First-principles data

film of trigonal La2O3(01-11) on ZnSnF6(01-12) by r2SCAN+rVV10 -> work of separation 1.15 J/m², smallest cross-interface atomic separation 1.91 Å, dipole-induced potential shift at the interface -2.26 eV
film of Al0.5Sc0.5O1.09N0.27 on GaN by r2SCAN with hybrid band edges (remark: a learned potential made the glass) -> valence band offset (VBO, barrier for holes) 0.13 eV
cubic indium phosphide (space group F-43m) by dielectric-dependent hybrid r2SCAN -> computed band gap with SOC 1.56 eV [experiment: band gap 1.35 eV (sphalerite, at Γ)]
Ni2Si in contact with Si(111), with interfacial Bi by r2SCAN meta-GGA -> interfacial energy 1.05 J/m²
K0.5Na0.5TaO3/LaAl0.75Sc0.25O3 interface, (001) orientation, at the in-plane lattice constant of SrTiO3 by a dielectric-dependent hybrid with spin–orbit coupling -> VBO (K0.5Na0.5TaO3 − LaAl0.75Sc0.25O3) -0.194 eV, computed bandgap of K0.5Na0.5TaO3 4.009 eV, computed bandgap of LaAl0.75Sc0.25O3 6.115 eV
Fd-3m ZnGa2O4(100) on P-6m2 WN(10-12) by r2SCAN+rVV10 (remark: carriers leaked into the film; this method missed its lab check) -> film ε_∞,zz (z along the surface normal) 3.92
film of Si0.6Zr0.4O2 on 4H-SiC by r2SCAN meta-GGA (remark: a learned potential made the glass) -> density of the dielectric 3.211 g/cm3, electronic contribution to the insulator's dielectric constant 2.837
film of Th(100) on Bi2Al4O9(001) by r2SCAN+rVV10 -> smallest cross-interface atomic separation 2.21 Å, dipole-induced potential shift at the interface 0.58 eV
film of Ba5Nb4O15(0001) on MgAl2O4(111) by r2SCAN+rVV10 -> work of separation 2.50 J/m², smallest cross-interface atomic separation 1.89 Å, dipole-induced potential shift at the interface -0.82 eV
film of tetragonal BaTiO3(100) on InSe(0001) (P6_3/mmc) by r2SCAN+rVV10 -> work of separation 0.34 J/m², smallest cross-interface atomic separation 2.98 Å, dipole-induced potential shift at the interface 0.11 eV
phosphorene/In2Se3-tet van der Waals heterostructure by r2SCAN+rVV10 with HSE06 band edges (remark: this method failed a lab check: barrier for holes) -> VBO (In2Se3-tet − phosphorene) -0.114 eV
YNi in contact with GaP(110) by r2SCAN with HSE06 band edges (remark: this method failed its lab check) -> Schottky barrier Φ_n 1.38 eV, Schottky barrier Φ_p 0.86 eV